First-principles data

In4GaP5 in I-4 / r2SCAN / enthalpy of formation: -0.40 eV atom⁻¹
zincblende magnesium sulphide / HSE06 / theoretical energy gap: 4.52 eV